Experimentally, Li2SiF6 (hexagonal, P321) has a density of 2.8 g/cm³. r2SCAN predicts that Li2SiF6 (P-31m, No. 162) (non-spin-polarized) has a mass density of 3.20 g/cm^3 and a cohesion energy of 4.81 eV per atom.